Calculated properties

According to r2SCAN ΔSCF on r2SCAN+rVV10 geometries, an Al atom (bonded to 3 C, and to O and Al of the surface) of intact adsorbed AlEt3 on clean α-Al$_{2}$O$_{3}$(0001) (coverage 0.73 per nm²) (remark: not checked against measurements; at best metastable, as a reacted form is lower) has an Al 2p3/2 core-level shift relative to Al bonded to 3 C in gas-phase AlEt3 of -0.55 eV, an initial-state part of the Al 2p3/2 shift (relative to Al bonded to 3 C in gaseous AlEt3) of 0.56 eV and a final-state (screening) part of the Al 2p3/2 shift (relative to Al bonded to 3 C in gaseous AlEt3) of -1.11 eV.